{"formula": "Cd2SSe2Zn", "sg": "Cm, #8", "case": "substitutional Cu impurity at the Zn site (next to 1 S and 3 Se), 16.7% Cu doping", "xc": "DFT (LDA)", "remark": "doubtful", "net spin moment of the cell [μB]": 0.492, "largest spin moment on one atom [μB]": 0.149}
{"formula": "Y2GaInN4", "sg": "R-3m", "case": "(11-20) surface, 8.4 Å film", "xc": "DFT-PBEsol", "electron affinity [eV]": 3.05}
{"formula": "Mo2S3Te", "sg": "P3m1", "case": "neutral O interstitial, 24-atom cell, from the pure elements", "xc": "DFT (LDA)", "remark": "doubtful: it includes the strain energy of another functional's geometry", "defect formation energy [eV]": 0.44}
{"formula": "(110) antifluorite magnesium silicide surface", "case": "film thickness 9.0 Å", "xc": "DFT-PBEsol", "remark": "doubtful: it includes the strain energy of another functional's geometry", "surface energy [J/m2]": 0.86}
{"formula": "HfN", "sg": "I4/mmm", "case": "neutral Hf vacancy, under +0.75% of biaxial strain in the (001) plane, 32-atom cell, N-rich", "xc": "DFT-PBE", "defect formation energy [eV]": -1.52}
{"formula": "Al4SSeTe2", "case": "two-dimensional structure", "xc": "optB86b-vdW", "remark": "doubtful", "electron affinity [eV]": 3.90}
{"formula": "CdCl2-type nickel iodide", "case": "two-dimensional structure, number of layers: 2", "xc": "rev-vdW-DF2", "remark": "not the ground state", "largest spin moment on one atom [μB]": 1.208}
{"formula": "(11-20) NiAs-type chromium monotelluride surface", "case": "film thickness 6.2 Å", "xc": "DFT-PBE", "work function [eV]": 4.26}